cobalt metal (space group P6_3/mmc), random distribution of interstitial nitrogen, 6.2 per 100 lattice sites, begun with parallel moments, atoms at rest, averaged over directions / r2SCAN + Kubo-Greenwood on PBEsol geometries (remark: not checked against measurements; functionals differ widely on it; this functional tends to overestimate metals' moments) / residual resistivity of one spin channel alone (spin parallel to the starting moments): 160 μΩ cm / residual resistivity of one spin channel alone (spin antiparallel to the starting moments): 98 μΩ cm